alpha-silicon nitride, vanadium on the Si site, on the 6c site with 4 N neighbours at a mean 1.74 Å by r2SCAN meta-GGA => Bader charge of the V atom (defect charge +1) 2.07 e, Bader charge of the V atom (defect charge 0) 1.94 e, Bader charge of the V atom (defect charge -1) 1.73 e, Bader charge of the V atom (defect charge -2) 1.43 e